Computed values

With DFT (r2SCAN), we obtain for the interface of fcc Rh(111) with overlying CsCl-type RuSi(110) (layers bottom-up, 15:8 surface cells, max. strain 1.1%, close-packed directions parallel) (remark: an idealized interface) an interlayer spacing (between the lower Rh and the upper RuSi) of 2.16 Å, a shortest Rh-Si distance (between the lower Rh and the upper RuSi) of 2.39 Å and a shortest Rh-Ru distance (between the lower Rh and the upper RuSi) of 2.64 Å. With DFT (r2SCAN), we obtain for the CsCl-type RhAl(110) / Si-terminated fluorite NiSi2(111) junction (listed from the bottom up, strained by up to 1.4%, each crystal's close-packed rows turned from the last one's by 9°) (remark: an idealized interface) an interlayer spacing (between the lower RhAl and the upper NiSi2) of 2.08 Å, a shortest Al-Si distance (between the lower RhAl and the upper NiSi2) of 2.41 Å, a shortest Al-Ni distance (between the lower RhAl and the upper NiSi2) of 2.77 Å, a shortest Rh-Si distance (between the lower RhAl and the upper NiSi2) of 2.30 Å and a shortest Rh-Ni distance (between the lower RhAl and the upper NiSi2) of 2.72 Å. Calculations on the bcc W(110) / 4 atomic planes of bcc Ta(110) / fcc Cu(111) junction (lowest layer named first, shared in-plane supercell holding 7:7:9 surface cells, peak strain 3.8%, angle between close-packed rows across the lower interface 0°, across the upper 6°) with DFT (r2SCAN) (remark: an idealized interface) yield an interlayer spacing (between the Ta and the upper Cu) of 2.31 Å and a shortest Ta-Cu distance (between the Ta and the upper Cu) of 2.69 Å. With DFT (r2SCAN), we obtain for the bcc Mo(110) / 9 atomic planes of O-terminated monoclinic MoO2(010) / bcc W(110) junction (lowest layer named first, shared in-plane supercell holding 12:3:12 surface cells, peak strain 3.8%, angle between close-packed rows across the lower interface 12°, across the upper 12°) (remark: an idealized interface; a layer is distorted or partly rebuilt; a lower structure may exist) an interlayer spacing (between the lower Mo and the MoO2) of 1.35 Å, a shortest Mo-O distance (between the lower Mo and the MoO2) of 2.00 Å and a shortest Mo-Mo distance (between the lower Mo and the MoO2) of 2.57 Å. With DFT (r2SCAN), we obtain for the structure consisting of two bcc Mo(110) leads separated by 4 monolayers of bcc Nb(110) (lowest layer listed first, strain within 3.1%, close-packed rows parallel) (remark: an idealized interface) an interlayer spacing (between the Nb and the upper Mo) of 2.28 Å and a shortest Nb-Mo distance (between the Nb and the upper Mo) of 2.78 Å. With DFT (r2SCAN), we obtain for the Mo (bcc)/Ru2Al3 (Os2Al3 prototype) junction with both layers (110)-oriented (stacking from bottom to top, 13:3 coincidence cell, strain ≤ 2.3%, close-packed rows rotated by 1° from one crystal to the next) (remark: an idealized interface) an interlayer spacing (between the lower Mo and the upper Ru2Al3) of 2.32 Å, a shortest Mo-Al distance (between the lower Mo and the upper Ru2Al3) of 2.61 Å and a shortest Mo-Ru distance (between the lower Mo and the upper Ru2Al3) of 2.47 Å. Calculations on the hcp Ru(0001) / 2 atomic planes of bcc Ta(110) / hcp Ru(0001) junction (lowest layer named first, shared in-plane supercell holding 11:9:11 surface cells, peak strain 0.1%, angle between close-packed rows across the lower interface 5°, across the upper 5°) with DFT (r2SCAN) (remark: an idealized interface) yield an interlayer spacing (between the Ta and the upper Ru) of 2.27 Å and a shortest Ta-Ru distance (between the Ta and the upper Ru) of 2.58 Å. Calculations on the hcp Ru(0001) / B20 CoSi(001) junction (stacking from bottom to top, 15:5 coincidence cell, strain ≤ 1.2%, close-packed rows rotated by 3° from one crystal to the next) with DFT (r2SCAN) (remark: an idealized interface) yield an interlayer spacing (between the lower Ru and the upper CoSi) of 2.34 Å, a shortest Ru-Si distance (between the lower Ru and the upper CoSi) of 2.30 Å and a shortest Ru-Co distance (between the lower Ru and the upper CoSi) of 2.30 Å. With DFT (r2SCAN), we obtain for the fcc Al(111) / CsCl-type IrAl(110) junction (listed from the bottom up, matched at 13:7 surface cells, strained by up to 1.1%, close-packed rows parallel) (remark: an idealized interface) an interlayer spacing (between the lower Al and the upper IrAl) of 2.24 Å, a shortest Al-Al distance (between the lower Al and the upper IrAl) of 2.70 Å and a shortest Al-Ir distance (between the lower Al and the upper IrAl) of 2.54 Å. With DFT (r2SCAN), we obtain for the bcc V(110)/fcc Cu(111) interface (stacking from bottom to top, 5:6 coincidence cell, strain ≤ 1.9%, close-packed rows rotated by 19° from one crystal to the next) (remark: an idealized interface) an interlayer spacing (between the lower V and the upper Cu) of 2.25 Å and a shortest V-Cu distance (between the lower V and the upper Cu) of 2.44 Å. With DFT (r2SCAN), we obtain for the fcc Rh(111) / 7 atomic planes of bcc Mo(110) / fcc Rh(111) junction (listed from the bottom up, matched at 6:5:6 surface cells, strained by up to 3%, each crystal's close-packed rows turned from the last one's by 19° then 19°, the two leads twinned) (remark: an idealized interface) an interlayer spacing (between the lower Rh and the Mo) of 2.24 Å and a shortest Rh-Mo distance (between the lower Rh and the Mo) of 2.42 Å. Calculations on the Si-terminated fluorite CoSi2(111) / 3 atomic planes of Ta-terminated rock-salt TaN(111) / Si-terminated fluorite CoSi2(111) junction (layers given from bottom to top, coincidence supercell of 9:13:9 surface cells, strain ≤ 0.4%, close-packed directions rotated by 14° then 14° from one crystal to the next, both leads in the same orientation) with DFT (r2SCAN) (remark: an idealized interface) yield an interlayer spacing (between the TaN and the upper CoSi2) of 2.01 Å, a shortest N-Si distance (between the TaN and the upper CoSi2) of 3.34 Å, a shortest N-Co distance (between the TaN and the upper CoSi2) of 3.29 Å, a shortest Ta-Si distance (between the TaN and the upper CoSi2) of 2.43 Å and a shortest Ta-Co distance (between the TaN and the upper CoSi2) of 2.68 Å. Calculations on the FCC Cu (111) / C11b Re2Al (103) heterostructure (stacking from bottom to top, 18:5 coincidence cell, strain ≤ 1.5%, close-packed rows rotated by 3° from one crystal to the next) with DFT (r2SCAN) (remark: an idealized interface) yield an interlayer spacing (between the lower Cu and the upper Re2Al) of 2.20 Å, a shortest Cu-Al distance (between the lower Cu and the upper Re2Al) of 2.48 Å and a shortest Cu-Re distance (between the lower Cu and the upper Re2Al) of 2.58 Å. Calculations on the fcc Al(111) / Si-terminated fluorite CoSi2(111) junction (stacking from bottom to top, 7:4 coincidence cell, strain ≤ 0.3%, close-packed rows rotated by 19° from one crystal to the next) with DFT (r2SCAN) (remark: an idealized interface) yield an interlayer spacing (between the lower Al and the upper CoSi2) of 1.70 Å, a shortest Al-Si distance (between the lower Al and the upper CoSi2) of 2.57 Å and a shortest Al-Co distance (between the lower Al and the upper CoSi2) of 2.32 Å. Calculations on the CsCl-type RhAl(110) / 4 atomic planes of bcc Ta(110) / CsCl-type RhAl(110) junction (lowest layer named first, shared in-plane supercell holding 4:6:4 surface cells, peak strain 2.7%, angle between close-packed rows across the lower interface 16°, across the upper 16°) with DFT (r2SCAN) (remark: an idealized interface) yield an interlayer spacing (between the Ta and the upper RhAl) of 2.35 Å, a shortest Ta-Al distance (between the Ta and the upper RhAl) of 2.81 Å and a shortest Ta-Rh distance (between the Ta and the upper RhAl) of 2.76 Å. Calculations on the fcc Cu(111) / one sheet of 2H-TaS2 / fcc Cu(111) junction (listed from the bottom up, matched at 12:7:12 surface cells, strained by up to 0.4%, each crystal's close-packed rows turned from the last one's by 11° then 11°, the two leads aligned, taking the sheet's zigzag rows) with r2SCAN+rVV10 (remark: an idealized interface) yield an interlayer spacing (between the lower Cu and the 2H-TaS2) of 2.21 Å, a shortest Cu-S distance (between the lower Cu and the 2H-TaS2) of 2.26 Å and a shortest Cu-Ta distance (between the lower Cu and the 2H-TaS2) of 3.80 Å.